First-principles data

| Crystal | Space group | System | Theory | Remark | Result |
|---|---|---|---|---|---|
| LaCN2F | Cmcm, #63 | (100)-oriented surface, 7.7 Å film | r2SCAN | - | surface energy σ 0.71 J/m² |
| calcium hafnium oxide Ca2Hf3O8 | C2/m, #12 | (110)-oriented surface, 5.5 Å film | N12 | doubtful: it includes the strain energy of another functional's geometry | surface energy σ 1.07 J/m² |
| CuSbTe | Pnma, #62 | - | PBEsol | - | G_VRH 20.34 GPa; Young's modulus E in the Hill approximation 54.14 GPa; Poisson's ratio (Voigt–Reuss–Hill average) 0.331; polycrystalline longitudinal sound velocity 3.587 km s⁻¹; aggregate shear-wave velocity V_S 1.803 km s⁻¹; Θ_D (elastic) 199.0 K |
| Ca3Mg2Ga intermetallic | Cmmm, #65 | (100)-oriented surface, 8.0 Å film | r2SCAN | - | D(E) averaged from about 0.2 eV below to about 0.2 eV above E_F 0.803 states/eV per atom |
| Ti4TaMn intermetallic | C2/m, #12 | (010)-oriented surface, 8.9 Å film | PBEsol | - | D(E) averaged from about 0.2 eV below to about 0.2 eV above E_F 1.259 states/eV per atom |
| BaSrGeSe4 | P21/m | As substituting for Se (site 2 of 3), 1 in 16 | LDA | doubtful: the moment doesn't fit the electron count, so bands are partly filled on this k-mesh | net magnetic moment of the simulation cell (spin only) 0.845 μB; largest single-site spin moment (m_max) 0.202 μB |
| W2MoGe2Si4 | I4mm, #107 | neutral W on the Mo site, 36-atom cell | PBEsol | - | D(E) averaged from about 0.4 eV below to about 0.4 eV above E_F 0.177 states/eV per atom |
| ruthenium iridium oxide RuIrO4 | I41md, #109 | - | HSE06 | - | calculated energy band gap 0.00 eV |